Computed values

Crystal  Symmetry  System  Functional  Calculated energy band gap [eV]
AsB2Sb  R3m  on the lattice of B2PSb  rSCAN  0.71